1. Hf₂Zr₂Co₂In₅ (space group P2/m), V_Zr⁰ defect, 33-atom cell: DFT (r2SCAN) largest displacement of a host atom 0.202 Å
2. BaLaSb (space group I4/mmm), Laᵢ⁰ defect, 30-atom cell: DFT (r2SCAN) largest displacement of a host atom 0.326 Å
3. Mg₂RhIn₃ (space group Pmma), Hᵢ⁰ defect, 24-atom cell: DFT (r2SCAN) largest displacement of a host atom 0.062 Å
4. Ba₃CaAu (space group Pm3̄m), Baᵢ⁰ defect, 35-atom cell: DFT-PBEsol largest displacement of a host atom 2.879 Å
5. Pt₃Ag₅ (space group R3̄m), Hᵢ⁰ defect, 32-atom cell: DFT (r2SCAN) largest displacement of a host atom 0.108 Å
6. La2CuSi (space group R3m), neutral Si interstitial, 32-atom cell: DFT (r2SCAN) largest displacement of a host atom 0.698 Å
7. Tl₂HgSe₂ (space group P2₁/c), Hgᵢ⁰ defect, 30-atom cell: DFT (r2SCAN) largest displacement of a host atom 1.562 Å
8. MgHgZn4S6 (space group P3m1), neutral Li interstitial, 36-atom cell: DFT (r2SCAN) largest displacement of a host atom 0.386 Å
9. InSb4Te7 (space group P-3m1), neutral B interstitial, 36-atom cell: r2SCAN+D3(BJ) largest displacement of a host atom 0.300 Å
10. YbGa₂Al₂ (space group I4/mmm), Nᵢ⁰ defect, 25-atom cell: DFT (r2SCAN) largest displacement of a host atom 0.266 Å
11. Ti₂AlSn (space group P4/mmm), Xeᵢ⁰ defect, 32-atom cell: DFT (r2SCAN) largest displacement of a host atom 1.312 Å
12. vacancy-ordered double perovskite Rb₂ZrCl₆, Clᵢ⁰ defect, 36-atom cell: DFT (r2SCAN) largest displacement of a host atom 0.801 Å